We ran r2SCAN on tetragonal Zr2BO8P [No. 119] (temperature: 300) and found that its lattice thermal conductivity in its best direction at 300 K by the Boltzmann equation in r2SCAN is 19.11 W/(m K), its mean lattice thermal conductivity with one isotope of each element at 300 K by the Boltzmann equation in r2SCAN is 16.97 W/(m K), its share of the heat-carrying phonons' scattering that is by four-phonon collisions at 300 K by the Boltzmann equation in r2SCAN is 4.0 %, its free path beyond which half of the heat is carried at 300 K by the Boltzmann equation in r2SCAN is 79.1 nm, its lattice thermal conductivity along a at 300 K by the Boltzmann equation in r2SCAN is 15.56 W/(m K) and its lattice thermal conductivity along b at 300 K by the Boltzmann equation in r2SCAN is 15.56 W/(m K).
When monoclinic Al2CoFeMnB2 [No. 10] is calculated with r2SCAN, the density is 5.92 g/cm³, the energy above competing phases is 23 meV/atom, the cohesive energy is 4.99 eV/atom and the states at Fermi level is 0.33 per eV per atom.
When monoclinic Zn4HgTe5 [No. 4] (carriers: both) is calculated with HSE06 with spin-orbit coupling where it matters, over all directions, the electron effective mass is 0.11 electron masses.
When orthorhombic BiSnPt2IrHf2ScSb [No. 44] is calculated with r2SCAN with the gap of HSE06, with independent particles, the film's extinction coefficient k at 365 nm is 2.66 and the film's refractive index n at 365 nm is 3.87.
We ran r2SCAN on monoclinic Al2CaO4 [No. 11] and found that its density is 3.49 g/cm³, its energy above competing phases is 12 meV/atom and its cohesive energy is 6.26 eV/atom. Measurements on Al2CaO4 (P21/c) find a density of 2.98 g/cm³ (printed as relative density).
When CoCuO2 delafossite (gap: HSE06, wavelength: 248, period: 100, width: 30, height: 150) is calculated with an index that was given by hand (remark: with an index that was given by hand), the wire-grid extinction ratio at 248 nm is 56.6 dB, the wire-grid transmittance at 248 nm is 41 %, the film's refractive index n at 248 nm is 2.78 and the film's extinction coefficient k at 248 nm is 1.65.
We ran Ziman's formula (on r2SCAN's electron-phonon coupling, with PBEsol's spin-orbit correction) on tetragonal TiHfSi2Te2 [No. 99] (spin-orbit: if heavy) and found that its rise of the phonon-limited resistivity with temperature at 300 K in r2SCAN, with any correction for spin-orbit coupling is 0.399 % per K.
We ran r2SCAN on orthorhombic Ga2BeGeN4 [No. 31] (temperature: 300) and found that its lattice thermal conductivity in its best direction at 300 K by the Boltzmann equation in r2SCAN is 70.60 W/(m K), its mean lattice thermal conductivity with one isotope of each element at 300 K by the Boltzmann equation in r2SCAN is 75.40 W/(m K), its share of the heat-carrying phonons' scattering that is by four-phonon collisions at 300 K by the Boltzmann equation in r2SCAN is 1.8 %, its free path beyond which half of the heat is carried at 300 K by the Boltzmann equation in r2SCAN is 261.8 nm, its lattice thermal conductivity along a at 300 K by the Boltzmann equation in r2SCAN is 61.26 W/(m K) and its lattice thermal conductivity along b at 300 K by the Boltzmann equation in r2SCAN is 69.42 W/(m K).
When monoclinic Zr2CaO5 [No. 14] is calculated with r2SCAN with independent particles and HSE06's gap, at long wavelengths, the long-wave birefringence by independent particles is 0.031 and the long-wave refractive index by independent particles is 2.11.
We ran r2SCAN on rhombohedral YMgCN3 [No. 160] (remark: without LO-TO splitting) and found that its highest zone-center phonon is 2154 cm⁻¹.
When monoclinic Pt2FeNaO6 [No. 12] (temperature: 300) is calculated with Boltzmann equation in PET-OMat, on a structure that the potential relaxed and DFT didn't, the share of the lattice thermal conductivity that is tunnelling between modes at 300 K by the Boltzmann equation in a learned potential is 3.56 %, the share of the heat-carrying phonons' scattering that is by four-phonon collisions at 300 K by the Boltzmann equation in a learned potential is 15.3 %, the free path beyond which half of the heat is carried at 300 K by the Boltzmann equation in a learned potential is 32.1 nm, the lattice thermal conductivity along a at 300 K by the Boltzmann equation in a learned potential is 12.08 W/(m K), the lattice thermal conductivity along b at 300 K by the Boltzmann equation in a learned potential is 11.09 W/(m K) and the lattice thermal conductivity along c at 300 K by the Boltzmann equation in a learned potential is 1.46 W/(m K).
When MgMnO3 [Pnma] is calculated with r2SCAN+U, the volume is 9.1 Å³ per atom.